With DFT (r2SCAN), we obtain for trigonal W-Sn compound W3Sn2 (space group P-3m1) a net moment of 0.00 μB/atom.

With DFT (r2SCAN), we obtain for rhombohedral cobalt germanide Co8Ge (space group R-3) a density of 8.93 g/cm³, an energy above competing phases of 33 meV/atom, a cohesive energy of 4.62 eV/atom and a states at Fermi level of 0.88 per eV per atom.

With r2SCAN0, we obtain for rhombohedral calcium lanthanum oxide Ca5La2O6 (space group R-3m) a computed band gap of 0.70 eV.

With DFT (r2SCAN), we obtain for tetragonal aluminum ruthenium oxide Al2RuO6 (space group P-42_1m) a computed band gap of 0.00 eV.